Compound  Symmetry  System  Functional  Remark  Result
amorphous InGaZnO₄  -  Zn atom (bonded to 4 O; 3.62 Å from the defect) at interstitial H (charge -1; as H on metal; nearest metals Zn at 1.6 Å, Ga at 1.8 Å, Ga at 2.7 Å, In at 3.1 Å and Ga at 3.3 Å)  r²SCAN  not checked against measurements; a learned potential made the glass; usually not the lowest form at this charge; without the cell's charged background, about 0.2 eV higher per unit of positive charge; with the core hole its sign may differ  initial-state Zn 1s core-level shift (CLS) from the mean Zn binding energy in the defect-free film -0.27 eV; ΔE_B(Zn 1s, initial state) with respect to the same site in the defect-free cell -0.07 eV
cubic SiC (3C, F-43m) with 3.12% of the silicon atoms replaced by antimony (1.5×10²¹ cm⁻³)  -  neutral dopants on a regular lattice, r2SCAN cell of the dopant-free crystal, SOC off  TASK on r²SCAN geometries  the same calculation in HSE06 missed its lab check  m*_opt (undoped host, rigid bands, same electron concentration) 0.348 m_0; unscreened plasma energy E_p for an equal density of conduction electrons in the frozen band structure of the undoped crystal 2.45 eV
VN  P-6m2  Co migration by the vacancy mechanism, on N's site, paired with a vacancy of N  optB86b-vdW on r²SCAN geometries  not checked against measurements; an upper bound; a lower path may be missing; activation energies built on it missed their lab check  migration barrier within the (001) plane 3.40 eV; highest saddle-point energy for solute jumps, relative to the most stable solute–vacancy pair 1.54 eV
the gas-phase reaction SiHMe(OEt)2 + NH3 → SiH(NH2)(OEt)2 + CH4  -  -  PBE0-D3(BJ)  -  imaginary frequency of the transition state (absolute value) 1411 1/cm; internuclear distance of the partially broken N-H bond in the activated complex 1.248 angstrom; internuclear distance of the partially broken Si-C bond in the activated complex 2.195 angstrom; length of the incipient C-H bond at the first-order saddle point 1.443 angstrom; length of the incipient Si-N bond at the first-order saddle point 1.867 angstrom
Y2CdGe2  P4/mbm  r2SCAN structure  GGA-PBEsol  -  specific Sharvin conductance, (001) plane 0.298 ×10¹⁵ S/m²; specific Sharvin conductance, (100) plane 0.221 ×10¹⁵ S/m²; specific Sharvin conductance, (110) plane 0.222 ×10¹⁵ S/m²; specific Sharvin conductance, (101) plane 0.295 ×10¹⁵ S/m²; specific Sharvin conductance, (111) plane 0.289 ×10¹⁵ S/m²
W(CH3)2 adsorbed on W(110)  -  -  rev-vdW-DF2  -  nearest-neighbor distance from adsorbate W to surface W 2.51 angstrom; minimum adsorbate–surface C–W distance 2.45 angstrom; minimum adsorbate–surface H–W distance 2.13 angstrom; d(W–C) in the adsorbate 2.19 angstrom; longest C–H bond in the adsorbed species 1.15 angstrom
unsupported (001) nanosheet comprising 7 cationic layers of t-ZrO₂ (P42/nmc)  -  indices based on a 3.6 × 3.6 × 5.2 Å unit cell, bare surfaces  one-shot HSE06 on r²SCAN+rVV10 orbitals and geometries  not checked against measurements; the k-mesh can miss a band edge  electron affinity from the bulk CBM, averaged over both surfaces 3.05 eV
gaseous NiCl2(cod)  -  name: dichloro(1,5-cyclooctadiene)nickel  binary-encounter-Bethe (BEB) theory on Hartree-Fock orbitals with an ωB97M-V threshold  not checked against measurements; Hartree-Fock's electronic state may differ from DFT's  total ionisation cross section σ_ion for 10 eV electrons 0.0976 Å²; total ionisation cross section σ_ion for 12 eV electrons 0.878 Å²; total ionisation cross section σ_ion for 15 eV electrons 3.58 Å²; total ionisation cross section σ_ion for 20 eV electrons 9.04 Å²; total ionisation cross section σ_ion for 30 eV electrons 17.3 Å²; total ionisation cross section σ_ion for 50 eV electrons 24.7 Å²
the reaction Ni(PF3)2* → Ni(PF3)* + PF3* on Si-terminated NiSi2(111)  -  -  harmonic transition-state theory on r²SCAN+rVV10//rev-vdW-DF2  the same calculation in rev-vdW-DF2 missed its lab check on barriers  log10 of the forward rate coefficient in s⁻¹ at 200 °C 2.7; log10 of the forward rate coefficient in s⁻¹ at 300 °C 4.4; log10 of the forward rate coefficient in s⁻¹ at 400 °C 5.6; common logarithm of the rate constant of the back reaction in s⁻¹ per site, at 300 °C and unit coverages 4.2
gaseous NbCl2⁻  -  triplet, anion of: niobium dichloride  ωB97X-D3(BJ)  a ground state's spin is unsure  ZPE 0.049 eV
3C-SiC (F-43m) with Te on 1.56% of the C sites (7.6×10²⁰ cm⁻³)  -  periodic array of neutral dopants, at the undoped r2SCAN lattice, no spin-orbit coupling  r²SCAN  the same calculation in HSE06 missed its lab check  calculated change in E_g on adding as many electrons to the undoped host in jellium -0.013 eV; optical effective mass of the undoped host with the same number of electrons added in a jellium background 0.371 m_0; bare plasma frequency ω_p of the dopant-free host with equally many electrons in jellium 2.37 eV
cubic RuAl  No. 221  free-standing 0.82 nm diameter [100] nanowire, 12 atoms per unit cell, composition Al₆Ru₆  r²SCAN  magnetic here, unlike the bulk, perhaps spuriously; functionals differ widely on its moments  maximum atomic magnetic moment 0.85 μB; min. on-site moment μ_min (negative if antiparallel to μ_max) -0.32 μB; sum of local magnetic moments per 12-atom cell 1.47 μB
C2H2 adsorbed on Mo(321)  -  -  detailed balance with unit sticking on optB88-vdW//rev-vdW-DF2  the same calculation in rev-vdW-DF2 missed its lab check on binding energies  desorption rate constant at 200 °C, log10(k/s⁻¹) -21.8; desorption rate constant at 300 °C, log10(k/s⁻¹) -15.0; desorption rate constant at 400 °C, log10(k/s⁻¹) -10.3
aqueous cleavage of the Si-As bond of SiH2(OH)-AsH2 (a cluster model of arsenic-doped silicon) by F⁻  -  3 extra explicit H2O, [etchant] = 1 M, associative pathway  ωB97M-V/C-PCM//B3LYP-D4  this method missed its lab check  free energy of the pre-reaction complex with respect to the isolated reactants at 25 °C 20.1 kJ mol⁻¹; relative Gibbs energy of TS1 (Si-F formation, 25 °C, separated reactants taken as zero) 36.3 kJ mol⁻¹; ΔG(INT1, adduct) at 25 °C relative to separated reactants 11.6 kJ mol⁻¹; relative free energy of TS2 at 25 °C (Si-As cleavage, separated reactants taken as zero) 15.4 kJ mol⁻¹; Gibbs free energy of the second intermediate (bond cleaved, new group on the central atom) relative to the separated reactants at 25 °C 3.5 kJ mol⁻¹; Gibbs free energy change at 25 °C from the isolated reactants to the third transition state (transfer of hydrogen) 9.4 kJ mol⁻¹
one tantalum atom on an unsupported 1H-MoS₂ monolayer with two neighbouring columns of sulfur removed  -  at its most stable site  r²SCAN+rVV10  a lower state that displaces an atom of the sheet isn't counted  vertical distance from the sheet midplane 0.23 angstrom; Bader partial charge of tantalum 1.38 e; local magnetic moment on the Ta atom from Hirshfeld partitioning 0.01 μB; net magnetic moment (spin) 1 μB; distance of closest approach between Ta and S atoms 2.43 angstrom; distance of closest approach between Ta and Mo atoms 2.47 angstrom
amorphous Ta₂O₅ surface bearing 4.7 OH groups per nm²  -  reaction C3H9OSi* + H2O → C3H10OSi + OH* at a full inhibitor layer of (dimethylamino)trimethylsilane (bound by SiMe3(NMe2) + H* → SiC3H9* + C2H7N; 3.9 per nm²), 1.27 nm² surface unit cell, gas-phase pressure of 10 Pa  transition-state theory on optB88-vdW//r²SCAN+rVV10  r2SCAN+rVV10 missed its lab check on layers' densities and losses; one patch of a glass that a learned potential made; the slab has a lower form  Arrhenius E_a of the reaction from the adsorbed state at 250 °C 0.75 eV; log k (base 10, k in s⁻¹) for the surface reaction from the adsorbed state at 250 °C 6.1; log10(k_−1/s⁻¹) for the reverse step at 250 °C 8.8; −k_B d ln k_des/d(1/T) of the gaseous product at 250 °C 1.04 eV; log10 of the desorption rate constant of the gaseous product in s⁻¹ at 250 °C 9.6; log10 of the reactive sticking coefficient at 250 °C -4.4
Al  Fm-3m  Mn on Al's site, 108-site supercell  r²SCAN  -  partial charge on manganese from Bader analysis -0.35 e; shortest manganese-aluminum distance 2.78 angstrom; off-centre shift of manganese relative to its lattice site 0.00 angstrom; number of atoms in the first coordination shell around Mn 12; V_rel -4.8 Å³; average principal value of the force-dipole tensor -2.8 eV
CH₃CH₂CH₂CH₃* dissociation to CH₃CH₂CH₂CH₂* + H* on the NiAl(110) surface exposing both Al and Ni  -  -  harmonic transition-state theory on RPBE//rev-vdW-DF2  the reactant is unbound in this method, so this means little  log10 of the forward rate coefficient in s⁻¹ at 200 °C -4.2; log10 of the forward rate coefficient in s⁻¹ at 300 °C -1.4; log10 of the forward rate coefficient in s⁻¹ at 400 °C 0.6
Al-doped polar orthorhombic ZrO₂ (Pca2₁) with Al on 6.25% of cation sites and charge-compensating vacancies on 1.56% of O sites  -  (111) layer strained biaxially by +2%, random alloy modelled by a single Zr₃₀Al₂O₆₃ SQS, no domain walls, long axis as 1 and polarization direction as 3, fluorite taken as the nonpolar reference  r²SCAN+rVV10  the polar phase is strongly distorted  clamped-ion elastic stiffness C33 423 GPa
hexagonal Al₃Y  No. 194  aluminum interstitial (Alᵢ)  RPBE  not checked against measurements  effective defect formation energy in the stoichiometric compound at 300 °C 3.05 eV
gaseous TeF6  -  name: tellurium hexafluoride  ωB97M-V//ωB97X-D3(BJ)  not checked against measurements  IP_ad 14.52 eV; vertical electron affinity 1.70 eV; vertical electron detachment energy of the anion 4.24 eV
gas-phase reaction WH2Cp2 → WCp2 + H2  -  -  PBE0-D3(BJ)  not checked against measurements  ΔH_rxn at 298 K 177.4 kJ mol⁻¹; entropy of reaction at 298 K and 1 bar 160 J/(mol K)
amorphous SiO₂ surface bearing 4.1 OH groups per nm²  -  MoO2Cl2 adsorbed on a full inhibitor layer of benzotriazole (bound by benzotriazole + OH* → C6H4N3* + H2O; 2.1 per nm²), lateral cell area: 1.45 nm²  transition-state theory on rev-vdW-DF2//r²SCAN+rVV10  not checked against measurements; one patch of a glass that a learned potential made; the slab has a lower form; with estimated vibrations  E_a(molecular desorption, 400 °C) in the Arrhenius rate law 0.93 eV; 250 °C rate constant for desorption as the intact molecule, as log10(k/s⁻¹) 8.3; 400 °C rate constant for desorption as the intact molecule, as log10(k/s⁻¹) 10.3; 550 °C rate constant for desorption as the intact molecule, as log10(k/s⁻¹) 11.6
gas-phase reaction As(OiPr)3 + NH3 → As(NH2)(OiPr)2 + iPrOH  -  -  ωB97M(2)//PBE0-D3(BJ)  not checked against measurements  heat of reaction at 298 K (ΔH, negative if exothermic) 34.4 kJ mol⁻¹